DFT results

I (iodine) in C2, substitutional chlorine (site 3 of 4), sublattice concentration 1/24 by r²SCAN0 => theoretical width of the largest electronic gap close to EF 2.077 eV, theoretical highest occupied to lowest unoccupied eigenvalue gap 2.077 eV [measured: undoped I (Cmce): band gap 1.25 eV]
Si7 Sn5 in Pmm2, neutral silicon vacancy (site 4 of 7), supercell size: 24 atoms by PBEsol0 (remark: doubtful) => net spin magnetic moment per cell 0.500 μB, maximum spin magnetic moment on a single atom 0.098 μB
Co3 Rh1 in P63/mmc, (0001) surface, 4.1-Å-thick slab by HSE => theoretical bandgap 0.00 eV
Ti1 V1 in P4/nmm, (001) surface, 6.4-Å-thick slab by r²SCAN+D3(BJ) => vacuum work function 3.36 eV
TaSi2 (tantalum disilicide) in P3212, potassium replacing tantalum, sublattice concentration 1/9 by r²SCAN => lattice parameter a 4.815 Å, unit cell dimension c 6.710 Å, average bond length at the dopant site (10 nearest neighbors) 2.833 Å, change in average atomic volume 3.986 %
L12 TmPt3 by r²SCAN => magnetic moment 0.52 μ_B/atom
Co2 Ni2 Pd1 in R-3m by GGA-PBEsol => heat of formation 0.07 eV atom⁻¹
double perovskite Ca2ScOsO6, (010) surface, 11.2-Å-thick slab by HISS (remark: not the ground state) => magnetic moment 0.30 μ_B/atom